formula	space group	method	remark	lowest optical phonon at the zone centre (negative if imaginary) [cm⁻¹]
tetragonal YPdAuAg	I-4m2	SevenNet-0 (machine-learned potential)	doubtful: it relaxed to a cell whose proportions differ from the given one's by over 8%	64.78
orthorhombic PdAu4Al	Amm2	SevenNet-0 (machine-learned potential)	doubtful: it relaxed to a cell whose proportions differ from the given one's by over 8%	43.91
FrAsH	C2/m	PET-MAD-S 1.6 (machine-learned potential)	doubtful: it relaxed to a cell whose proportions differ from the given one's by over 8%	27.63
Ti4WGe3	I4/mcm	PET-OMAD-S (machine-learned potential)	-	92.23
Y2Rh2In	Immm	SevenNet-l3i5 (machine-learned potential)	-	79.63
CaSc2Pd2	P4/mbm	PET-MAD-S 1.6 (machine-learned potential)	-	65.90
BaGaSbF	P4/nmm	PET-MAD-S 1.6 (machine-learned potential)	-	55.22
trigonal Co2AuCuSn4	P-3m1	SevenNet-0 (machine-learned potential)	-	52.63
InSnSe3	P-1	PET-OMat-S (machine-learned potential)	-	43.19
orthorhombic MnFeB3	Cmcm	DFT (PBEsol)	-	151.0
MnPt2Cu6	C2/m	SevenNet-0 (machine-learned potential)	not the ground state	82.08
tetragonal RhPt2Zn	I4/mmm	PET-OMat-S (machine-learned potential)	-	92.23
tetragonal ZrTi4Co	P4/mmm	DFT (PBEsol)	-	88.43
tetragonal Sc5IrNi4	P4/mmm	MACE-MPA-0 (machine-learned potential)	-	48.43
Ca3Zn4	Immm	DFT (PBEsol)	-	65.91
orthorhombic ZrIrCu	Cmcm	DFT (PBEsol)	-	92.74